Relaxed structures from a DFT study of these cases:
- a Si dangling bond (backed by two C and one N) with P in place of the Si near the interface of nitrided SiO2 on 4H-SiC(11-20)
- a Si dangling bond (backed by two C and one N) near the interface of nitrided SiO2 on 4H-SiC(11-20)

They can include metastable forms and reference structures, such as a clean host or a free molecule. Learned potentials proposed many of the starting structures, and made any amorphous part.

A periodic cell (C68H3N12O60PSi106, charge +2), relaxed in r2SCAN:
250
Lattice="10.6618 0 0 0 10.0772 0 0.2082 1.0451 27.3764" pbc="T T T"
Si 2.634 0.176 0.589
C 2.725 2.137 0.559
Si 0.951 2.887 0.626
Si 8.015 0.406 0.719
Si 9.95 5.394 0.668
Si 6.196 7.824 0.701
C 6.301 9.697 0.699
Si 6.269 2.861 0.774
Si 4.587 5.295 0.768
Si 0.933 7.85 0.765
N 7.853 2.157 0.912
N 0.874 4.649 0.854
N 6.211 4.613 0.898
N 4.623 7.045 0.909
N 10.008 7.143 0.9
N 1.004 9.612 0.853
C 0.042 2.136 2.133
C 8.934 4.676 2.122
C 3.617 9.667 2.129
Si 0.073 0.247 2.163
Si 5.374 0.272 2.192
C 5.348 2.155 2.245
Si 3.583 2.752 2.191
Si 8.914 2.786 2.167
C 3.582 4.649 2.218
Si 1.82 5.283 2.193
Si 7.165 5.294 2.188
C 1.872 7.163 2.222
C 7.202 7.181 2.153
Si 3.643 7.762 2.201
Si 8.977 7.808 2.173
C 8.961 9.709 2.158
Si 2.719 0.226 3.702
Si 8.068 0.256 3.726
C 2.695 2.126 3.728
Si 0.92 2.761 3.711
C 0.933 4.652 3.749
Si 9.821 5.293 3.713
Si 0.955 7.803 3.747
Si 6.297 7.807 3.723
C 0.938 9.695 3.742
C 6.286 9.699 3.73
C 8.063 2.159 3.753
Si 6.271 2.776 3.754
C 6.284 4.669 3.759
Si 4.494 5.284 3.751
C 4.516 7.184 3.767
C 9.829 7.193 3.751
Si 0.06 0.248 5.275
Si 5.394 0.247 5.263
C 0.051 2.142 5.28
C 5.382 2.143 5.292
Si 3.601 2.76 5.264
Si 8.942 2.773 5.278
C 3.604 4.649 5.291
C 8.939 4.66 5.274
Si 1.828 5.284 5.272
Si 7.163 5.293 5.279
C 1.84 7.18 5.291
C 7.174 7.186 5.278
Si 3.619 7.806 5.282
Si 8.947 7.81 5.276
C 3.614 9.695 5.268
C 8.945 9.698 5.281
C 2.718 2.142 6.825
C 8.047 2.144 6.836
Si 0.946 2.768 6.803
Si 6.269 2.772 6.814
C 0.942 4.654 6.826
C 6.274 4.659 6.828
Si 4.497 5.288 6.813
Si 9.832 5.293 6.8
C 4.503 7.183 6.832
C 9.836 7.184 6.825
Si 0.951 7.807 6.813
Si 6.279 7.808 6.803
C 0.947 9.695 6.832
C 6.277 9.696 6.817
Si 2.724 10.325 6.806
Si 8.053 10.326 6.81
Si 8.948 2.773 8.347
Si 1.836 5.291 8.343
Si 7.162 5.293 8.347
Si 8.945 7.807 8.345
Si 5.388 10.327 8.342
C 5.384 2.145 8.362
C 10.717 2.141 8.367
Si 3.609 2.77 8.352
C 3.608 4.657 8.364
C 8.939 4.656 8.359
C 1.84 7.183 8.36
C 7.171 7.184 8.351
Si 3.616 7.809 8.356
C 3.611 9.698 8.366
C 8.945 9.696 8.366
Si 10.722 10.323 8.363
C 2.72 2.143 9.921
C 8.038 2.134 9.92
Si 0.953 2.768 9.88
Si 6.259 2.776 9.883
C 0.942 4.654 9.9
C 6.275 4.659 9.9
Si 4.5 5.294 9.885
Si 9.834 5.296 9.869
C 4.51 7.188 9.909
C 9.841 7.183 9.894
Si 0.96 7.807 9.885
Si 6.285 7.807 9.876
C 0.949 9.696 9.93
C 6.278 9.696 9.888
Si 2.729 10.323 9.905
Si 8.053 10.312 9.893
C 5.394 2.152 11.434
Si 8.968 2.782 11.38
C 8.925 4.648 11.444
C 3.623 4.666 11.435
Si 1.85 5.293 11.408
Si 7.141 5.297 11.427
C 1.85 7.193 11.424
C 7.178 7.188 11.421
Si 3.635 7.812 11.447
Si 8.961 7.799 11.418
Si 5.399 10.324 11.414
C 10.712 2.134 11.456
Si 3.599 2.777 11.451
C 3.61 9.708 11.469
C 8.944 9.7 11.454
Si 10.726 10.304 11.473
Si 9.881 5.302 12.898
Si 0.946 2.773 12.959
Si 6.2 2.793 12.993
C 0.945 4.646 12.973
C 6.258 4.663 13.015
Si 4.471 5.304 12.994
C 4.551 7.182 13.02
C 9.887 7.165 12.97
Si 1.006 7.793 12.985
Si 6.315 7.793 12.974
C 6.294 9.7 12.965
Si 8.073 10.244 13.022
Si 2.713 10.34 13.021
C 8.01 2.127 13.1
C 2.673 2.151 13.058
C 0.941 9.695 13.095
N 10.485 2.044 14.32
N 5.22 2.149 14.274
P 9.056 2.84 14.291
N 3.497 4.635 14.313
N 2.014 7.114 14.257
N 7.323 7.105 14.276
Si 1.902 5.383 14.422
N 8.999 9.546 14.368
Si 5.351 10.457 14.399
Si 3.642 2.886 14.502
C 8.994 4.583 14.545
Si 7.188 5.364 14.474
Si 3.6 7.829 14.499
Si 8.927 7.775 14.455
C 3.651 9.695 14.499
Si 10.577 10.277 14.586
H 3.147 10.045 15.411
O 6.379 10.13 15.583
O 0.93 5.108 15.72
O 9.624 7.02 15.74
O 6.493 4.892 15.836
O 4.207 7.312 15.903
O 3.124 2.53 16.008
Si 10.011 5.439 15.969
O 0.44 9.929 16.084
O 4.165 4.669 17.12
Si 6.415 10.021 17.178
Si 5.744 5.038 17.264
Si 3.336 3.317 17.445
O 9.54 4.965 17.42
Si 4.651 7.597 17.439
O 5.146 9.125 17.604
O 7.794 9.334 17.584
Si 0.544 9.979 17.749
O 6.433 1.431 17.753
O 5.857 6.564 17.755
O 0.397 1.456 18.115
O 1.901 3.58 18.101
O 6.41 3.994 18.281
O 1.974 9.433 18.252
O 3.427 7.332 18.448
O 4.231 2.484 18.508
O 10.087 9.135 18.562
Si 5.839 2.549 18.738
Si 0.956 2.65 19.045
Si 9.865 4.989 19.027
Si 8.531 9.263 19.023
O 0.413 6.033 19.297
Si 2.752 8.501 19.346
O 10.327 3.512 19.481
O 7.882 7.992 19.771
O 8.595 5.468 19.905
O 8.272 10.569 19.947
O 3.958 9.293 20.061
O 6.309 2.293 20.235
O 1.838 2.116 20.272
O 1.771 7.9 20.478
Si 0.649 6.776 20.734
Si 8.416 6.847 20.774
Si 7.216 1.175 20.988
O 9.887 7.393 21.213
Si 4.571 9.751 21.488
O 6.159 10.109 21.46
O 3.763 1.018 21.841
Si 2.367 1.809 21.761
O 1.028 5.694 21.876
O 7.448 6.614 22.03
O 8.066 1.942 22.13
O 1.185 0.952 22.471
O 4.3 8.555 22.536
O 2.657 3.152 22.617
O 9.687 4.101 22.633
O 7.007 4.203 22.933
Si 8.332 3.266 23.042
Si 0.183 5.142 23.155
Si 6.835 5.777 23.297
O 5.302 6.287 23.567
Si 4.941 7.864 23.848
O 10.181 6.357 23.958
O 6.393 8.523 24.054
Si 1.027 10.832 24.07
Si 2.323 3.384 24.186
O 1.214 4.54 24.233
O 10.139 10.709 24.438
O 1.916 9.578 24.525
O 8.594 2.784 24.572
O 7.695 5.97 24.666
O 1.654 2.053 24.815
O 8.889 8.252 25.042
O 7.563 10.52 25.018
O 3.608 3.741 25.082
Si 9.101 6.653 25.102
O 4.015 8.213 25.144
Si 8.9 1.327 25.191
Si 7.435 8.929 25.191
Si 2.857 9.166 25.768
Si 4.048 3.997 26.607
O 9.542 6.123 26.573
O 6.912 8.397 26.622
O 3.397 10.488 26.618
O 9.176 1.318 26.782
O 5.599 3.478 26.829
H 0.406 3.62 26.775
O 4.111 5.625 26.842
O 1.894 8.367 26.801
H 5.972 11.089 27.183

A periodic cell (C68H3N12O60PSi106, charge -1, net moment 1 μB), relaxed in r2SCAN:
250
Lattice="10.6618 0 0 0 10.0772 0 0.2082 1.0451 27.3764" pbc="T T T"
Si 2.639 0.172 0.601
C 2.727 2.132 0.559
Si 0.951 2.882 0.637
Si 8.02 0.402 0.73
Si 9.954 5.387 0.683
Si 6.201 7.816 0.714
C 6.307 9.69 0.701
Si 6.269 2.854 0.782
N 0.88 4.645 0.85
Si 4.591 5.287 0.777
Si 0.939 7.843 0.773
N 1.008 9.606 0.848
N 7.856 2.153 0.906
N 6.215 4.607 0.894
N 4.626 7.039 0.904
N 10.013 7.138 0.896
C 0.045 2.129 2.13
C 8.938 4.669 2.122
C 3.623 9.66 2.126
Si 0.08 0.24 2.173
Si 5.38 0.264 2.202
C 5.351 2.148 2.242
Si 3.586 2.746 2.203
Si 8.915 2.778 2.178
C 3.586 4.643 2.217
Si 1.823 5.274 2.205
Si 7.168 5.285 2.199
C 1.878 7.155 2.218
C 7.209 7.172 2.15
Si 3.65 7.754 2.21
Si 8.984 7.8 2.183
C 8.966 9.702 2.156
Si 2.724 0.22 3.714
Si 8.074 0.25 3.739
C 2.698 2.119 3.724
C 8.068 2.153 3.749
Si 0.922 2.753 3.725
C 0.939 4.646 3.746
Si 9.825 5.284 3.73
C 9.834 7.186 3.748
Si 6.303 7.8 3.736
C 0.943 9.688 3.738
C 6.29 9.693 3.726
Si 6.275 2.768 3.765
C 6.289 4.662 3.756
Si 4.498 5.276 3.764
C 4.521 7.177 3.763
Si 0.962 7.795 3.757
Si 0.066 0.241 5.287
Si 5.4 0.241 5.276
C 0.055 2.135 5.273
C 5.387 2.136 5.286
Si 3.604 2.752 5.279
Si 8.943 2.763 5.294
C 3.609 4.642 5.287
C 8.944 4.653 5.272
Si 1.831 5.274 5.289
Si 7.168 5.285 5.293
C 1.846 7.172 5.285
C 7.18 7.179 5.273
Si 3.625 7.798 5.294
Si 8.955 7.802 5.29
C 3.619 9.687 5.261
C 8.95 9.691 5.276
C 2.723 2.135 6.816
C 8.055 2.139 6.828
Si 0.945 2.757 6.823
Si 6.277 2.763 6.829
C 0.946 4.646 6.821
C 6.279 4.652 6.823
Si 4.501 5.278 6.83
Si 9.835 5.281 6.823
C 4.509 7.175 6.825
C 9.841 7.176 6.819
Si 0.956 7.798 6.826
Si 6.286 7.802 6.817
C 0.953 9.687 6.823
C 6.283 9.69 6.81
Si 2.728 10.318 6.818
Si 8.062 10.322 6.825
C 7.177 7.177 8.343
C 5.389 2.14 8.354
C 10.722 2.134 8.355
Si 3.612 2.76 8.369
Si 8.945 2.758 8.378
C 3.612 4.649 8.358
C 8.944 4.649 8.355
Si 1.834 5.277 8.365
Si 7.17 5.283 8.364
C 1.845 7.173 8.35
Si 3.62 7.8 8.368
Si 8.953 7.8 8.362
C 3.618 9.69 8.354
C 8.951 9.689 8.358
Si 0.066 10.318 8.377
Si 5.395 10.324 8.354
C 2.721 2.136 9.904
C 8.056 2.139 9.915
Si 0.939 2.751 9.914
Si 6.28 2.766 9.9
C 0.941 4.641 9.891
C 6.279 4.655 9.892
Si 4.503 5.282 9.9
Si 9.828 5.274 9.906
C 4.517 7.18 9.899
C 9.844 7.172 9.887
Si 0.962 7.795 9.896
Si 6.293 7.806 9.887
C 0.955 9.684 9.918
C 6.288 9.693 9.877
Si 2.73 10.318 9.911
Si 8.066 10.324 9.91
C 10.719 2.128 11.439
C 5.396 2.157 11.42
C 8.925 4.642 11.441
C 3.62 4.658 11.427
Si 1.831 5.256 11.434
Si 7.152 5.291 11.44
C 1.857 7.163 11.406
C 7.182 7.189 11.411
Si 3.632 7.801 11.448
Si 8.971 7.804 11.432
C 3.624 9.697 11.447
C 8.948 9.696 11.445
Si 5.409 10.336 11.414
Si 8.945 2.748 11.483
Si 3.606 2.764 11.455
Si 10.73 10.31 11.488
C 6.307 9.709 12.947
C 2.688 2.147 13.008
C 8.04 2.156 13.047
Si 6.27 2.788 13.001
C 0.927 4.615 12.973
C 6.256 4.678 13.006
Si 4.478 5.294 12.992
Si 9.84 5.268 12.964
C 4.554 7.18 13.011
C 9.89 7.162 12.954
Si 0.999 7.779 12.964
Si 6.322 7.817 12.971
Si 2.703 10.339 12.997
Si 8.097 10.319 13.034
Si 0.886 2.691 13.053
C 0.964 9.646 13.06
N 5.219 2.138 14.248
N 2.015 7.096 14.234
N 10.732 1.945 14.343
N 3.489 4.624 14.306
N 7.313 7.174 14.27
Si 3.639 2.867 14.448
Si 1.87 5.359 14.403
Si 8.938 7.828 14.431
N 9.026 9.582 14.353
Si 5.346 10.461 14.361
C 8.947 4.69 14.526
Si 7.217 5.408 14.457
Si 3.584 7.823 14.474
C 3.651 9.686 14.475
Si 10.631 10.358 14.564
P 8.553 2.851 14.74
H 3.137 10.049 15.375
O 6.337 10.11 15.582
O 0.905 5.149 15.725
O 9.631 7.097 15.739
O 6.396 5.037 15.801
Si 9.96 5.483 15.892
O 4.176 7.326 15.91
O 3.157 2.518 15.988
O 0.436 9.835 16.094
O 4.122 4.694 17.146
Si 5.703 5.075 17.229
Si 6.384 10.014 17.158
Si 3.323 3.315 17.4
O 9.526 5.05 17.4
Si 4.613 7.609 17.433
O 5.117 9.131 17.633
O 7.753 9.316 17.597
Si 0.507 9.959 17.706
O 6.414 1.402 17.788
O 5.797 6.575 17.821
O 0.343 1.428 18.134
O 1.884 3.552 18.073
O 6.394 4.006 18.223
O 1.934 9.465 18.302
O 4.215 2.504 18.503
O 3.387 7.349 18.456
O 10.067 9.125 18.586
Si 5.824 2.573 18.695
Si 0.918 2.646 18.997
Si 9.861 5.018 18.971
Si 8.513 9.274 19.01
O 0.421 6.041 19.312
Si 2.723 8.517 19.345
O 10.311 3.539 19.448
O 7.873 8.026 19.817
O 8.608 5.487 19.902
O 8.256 10.586 19.943
O 3.932 9.306 20.072
O 6.304 2.349 20.213
O 1.79 2.148 20.27
O 1.774 7.907 20.514
Si 0.65 6.78 20.735
Si 8.424 6.856 20.767
Si 7.197 1.215 20.947
O 9.891 7.386 21.241
Si 4.553 9.784 21.474
O 6.133 10.164 21.456
Si 2.334 1.832 21.738
O 3.729 1.04 21.846
O 1.035 5.703 21.895
O 7.46 6.615 22.036
O 8.047 1.963 22.116
O 1.165 0.97 22.473
O 4.306 8.591 22.542
O 2.634 3.165 22.62
O 9.678 4.114 22.643
Si 8.323 3.273 23.034
O 6.997 4.213 22.953
Si 0.18 5.152 23.157
Si 6.838 5.792 23.296
O 5.303 6.307 23.562
Si 4.944 7.886 23.841
O 10.179 6.362 23.972
O 6.4 8.531 24.055
Si 1.025 10.839 24.068
Si 2.314 3.39 24.189
O 1.2 4.542 24.244
O 10.139 10.711 24.444
O 1.918 9.586 24.52
O 8.591 2.783 24.564
O 7.69 5.984 24.673
O 1.649 2.057 24.819
O 8.891 8.258 25.049
O 7.564 10.523 25.015
O 3.601 3.745 25.084
Si 9.1 6.657 25.116
O 4.016 8.224 25.138
Si 8.899 1.331 25.194
Si 7.436 8.933 25.198
Si 2.856 9.174 25.77
Si 4.046 3.994 26.617
O 9.541 6.123 26.579
O 6.909 8.398 26.622
O 3.398 10.494 26.611
O 9.174 1.319 26.78
O 5.599 3.476 26.825
H 0.417 3.618 26.777
O 4.117 5.622 26.841
O 1.891 8.37 26.792
H 5.976 11.082 27.187

A periodic cell (C68H3N12O60PSi106), relaxed in r2SCAN:
250
Lattice="10.6618 0 0 0 10.0772 0 0.2082 1.0451 27.3764" pbc="T T T"
Si 2.633 0.175 0.598
C 2.722 2.136 0.562
Si 0.947 2.886 0.635
Si 8.014 0.406 0.727
Si 9.949 5.392 0.679
Si 6.196 7.821 0.711
C 6.301 9.695 0.702
Si 6.266 2.859 0.782
Si 4.586 5.292 0.777
Si 0.933 7.847 0.771
N 7.851 2.157 0.908
N 0.874 4.649 0.852
N 6.21 4.612 0.897
N 4.621 7.044 0.907
N 10.007 7.142 0.899
N 1.003 9.611 0.851
C 0.039 2.134 2.132
C 8.932 4.674 2.123
C 3.616 9.665 2.129
Si 0.073 0.245 2.171
Si 5.374 0.269 2.2
C 5.346 2.152 2.245
Si 3.58 2.75 2.202
Si 8.91 2.783 2.175
C 3.581 4.648 2.22
Si 1.817 5.279 2.203
Si 7.162 5.29 2.197
C 1.872 7.16 2.221
C 7.202 7.178 2.153
Si 3.643 7.759 2.209
Si 8.977 7.805 2.18
C 8.96 9.706 2.158
Si 2.717 0.225 3.712
Si 8.067 0.254 3.735
C 2.692 2.124 3.728
Si 0.916 2.758 3.722
C 0.932 4.651 3.748
Si 9.819 5.289 3.725
C 9.828 7.19 3.75
Si 6.296 7.805 3.733
C 0.936 9.693 3.741
C 6.284 9.697 3.729
C 8.062 2.157 3.75
Si 6.269 2.773 3.763
C 6.283 4.667 3.759
Si 4.492 5.281 3.762
C 4.514 7.182 3.767
Si 0.955 7.8 3.755
Si 0.058 0.246 5.284
Si 5.392 0.245 5.273
C 0.048 2.14 5.276
C 5.379 2.141 5.29
Si 3.598 2.757 5.276
Si 8.936 2.768 5.289
C 3.602 4.647 5.291
C 8.937 4.658 5.273
Si 1.824 5.279 5.285
Si 7.162 5.29 5.29
C 1.839 7.177 5.289
C 7.172 7.184 5.277
Si 3.618 7.803 5.292
Si 8.947 7.807 5.286
C 3.611 9.692 5.266
C 8.943 9.695 5.279
C 2.715 2.14 6.822
C 8.046 2.144 6.829
Si 0.938 2.763 6.817
Si 6.268 2.767 6.825
C 0.939 4.652 6.824
C 6.272 4.656 6.827
Si 4.494 5.283 6.827
Si 9.828 5.287 6.816
C 4.501 7.18 6.83
C 9.833 7.181 6.822
Si 0.948 7.803 6.823
Si 6.278 7.806 6.815
C 0.945 9.692 6.828
C 6.275 9.694 6.814
Si 2.72 10.323 6.816
Si 8.053 10.326 6.82
C 7.169 7.181 8.349
C 5.379 2.143 8.358
C 10.713 2.14 8.358
Si 3.603 2.765 8.366
Si 8.935 2.764 8.369
C 3.605 4.654 8.363
C 8.937 4.653 8.357
Si 1.829 5.285 8.359
Si 7.162 5.288 8.36
C 1.837 7.18 8.356
Si 3.613 7.805 8.366
Si 8.945 7.804 8.357
C 3.608 9.695 8.361
C 8.942 9.693 8.361
Si 5.386 10.326 8.351
Si 10.719 10.323 8.373
C 2.713 2.142 9.916
C 8.041 2.141 9.912
Si 0.933 2.761 9.901
Si 6.265 2.768 9.894
C 0.938 4.651 9.895
C 6.271 4.657 9.898
Si 4.497 5.287 9.898
Si 9.823 5.282 9.896
C 4.508 7.184 9.906
C 9.838 7.178 9.89
Si 0.954 7.802 9.893
Si 6.285 7.806 9.886
C 0.945 9.691 9.925
C 6.276 9.694 9.883
Si 2.722 10.322 9.911
Si 8.054 10.325 9.902
C 10.702 2.137 11.435
C 5.386 2.151 11.43
C 8.923 4.647 11.439
C 3.618 4.662 11.436
Si 1.833 5.275 11.427
Si 7.15 5.29 11.436
C 1.848 7.183 11.418
C 7.176 7.186 11.416
Si 8.964 7.804 11.427
C 8.938 9.699 11.447
Si 5.398 10.326 11.417
Si 3.591 2.77 11.462
Si 8.922 2.756 11.463
Si 3.629 7.806 11.451
C 3.608 9.703 11.46
Si 10.715 10.317 11.478
Si 9.845 5.277 12.949
C 2.655 2.151 13.045
Si 0.875 2.737 13.002
Si 6.252 2.775 12.989
C 0.932 4.633 12.97
C 6.263 4.662 13.015
Si 4.479 5.294 12.998
C 4.552 7.177 13.017
C 9.888 7.169 12.956
Si 0.992 7.795 12.978
Si 6.319 7.796 12.977
C 6.293 9.695 12.956
Si 2.7 10.344 13.011
Si 8.07 10.3 13.021
C 8.042 2.148 13.055
C 0.943 9.689 13.086
N 2.01 7.109 14.244
N 10.53 2.023 14.302
N 5.219 2.145 14.26
N 3.491 4.63 14.313
N 7.326 7.123 14.272
Si 1.88 5.372 14.409
Si 8.936 7.804 14.436
N 9.004 9.569 14.354
Si 5.345 10.459 14.376
Si 3.638 2.877 14.473
C 9.004 4.623 14.521
Si 7.241 5.363 14.463
Si 3.587 7.825 14.483
C 3.646 9.691 14.485
Si 10.579 10.338 14.574
P 8.924 2.704 14.652
H 3.138 10.045 15.393
O 6.347 10.111 15.583
O 0.918 5.135 15.724
O 9.633 7.07 15.737
O 6.466 4.92 15.809
Si 9.976 5.461 15.913
O 4.184 7.323 15.908
O 3.137 2.525 16
O 0.433 9.909 16.086
O 4.157 4.681 17.127
Si 5.741 5.045 17.23
Si 6.403 10.017 17.165
Si 3.335 3.321 17.418
O 9.537 5.023 17.407
Si 4.644 7.596 17.432
O 5.145 9.118 17.63
O 7.781 9.332 17.587
Si 0.531 9.974 17.721
O 6.418 1.41 17.778
O 5.846 6.563 17.762
O 0.394 1.445 18.134
O 1.902 3.58 18.09
O 6.406 3.999 18.259
O 1.958 9.431 18.259
O 4.222 2.499 18.507
O 3.432 7.333 18.466
O 10.083 9.142 18.576
Si 5.831 2.561 18.717
Si 0.948 2.66 19.022
Si 9.869 5.011 18.989
Si 8.527 9.276 19.012
O 0.425 6.042 19.305
Si 2.745 8.507 19.339
O 10.326 3.534 19.462
O 7.885 8.016 19.792
O 8.611 5.483 19.905
O 8.265 10.582 19.947
O 3.937 9.317 20.065
O 6.303 2.323 20.228
O 1.822 2.148 20.278
O 1.781 7.905 20.495
Si 0.655 6.783 20.733
Si 8.428 6.857 20.767
Si 7.206 1.198 20.965
O 9.896 7.396 21.228
Si 4.56 9.775 21.479
O 6.146 10.139 21.459
Si 2.354 1.829 21.754
O 3.748 1.035 21.854
O 1.034 5.705 21.888
O 7.46 6.622 22.031
O 8.056 1.956 22.123
O 1.176 0.97 22.474
O 4.303 8.576 22.535
O 2.648 3.166 22.626
O 9.684 4.111 22.641
O 7.003 4.215 22.939
Si 8.328 3.274 23.036
Si 0.181 5.153 23.156
Si 6.839 5.792 23.292
O 5.304 6.303 23.559
Si 4.941 7.88 23.841
O 10.178 6.365 23.965
O 6.394 8.532 24.055
Si 1.024 10.843 24.07
Si 2.316 3.393 24.193
O 1.205 4.547 24.242
O 10.136 10.717 24.439
O 1.914 9.588 24.523
O 8.589 2.788 24.568
O 7.691 5.982 24.667
O 1.647 2.061 24.82
O 8.887 8.26 25.046
O 7.561 10.525 25.015
O 3.602 3.748 25.088
Si 9.099 6.66 25.111
O 4.011 8.223 25.136
Si 8.896 1.334 25.194
Si 7.432 8.936 25.197
Si 2.853 9.174 25.771
Si 4.043 3.998 26.618
O 9.54 6.126 26.576
O 6.906 8.402 26.623
O 3.395 10.494 26.615
O 9.171 1.321 26.781
O 5.596 3.479 26.829
H 0.411 3.621 26.778
O 4.112 5.626 26.844
O 1.889 8.371 26.795
H 5.97 11.087 27.187
